Simulation summary

Formula, Space group, System, Theory, Result
orthorhombic TaNbB, Cmcm, "(001)-oriented surface, TaNbB termination above TaNbB", DFT (r2SCAN), directionally averaged tensile surface stress 3.3 N/m
monoclinic Ag2TeS3, Cc, "substitutional Sb impurity at the Te site (SbTe), defect formation energy minimized over growth conditions", r2SCAN with HSE06 band edges, formation energy (EF = Eg/2) 0.14 eV